r2SCAN with HSE06 band edges predicts that the Pt2Si/Si (100) metal-semiconductor junction, with segregated Ga (remark: this method failed its lab check) has an electron barrier of 0.70 eV and a hole barrier of 0.41 eV.
r2SCAN with HSE06 band edges gives the ZrB2/SiGe (100) metal-semiconductor junction (remark: this method failed its lab check) an electron barrier of 0.64 eV and a hole barrier of 0.39 eV.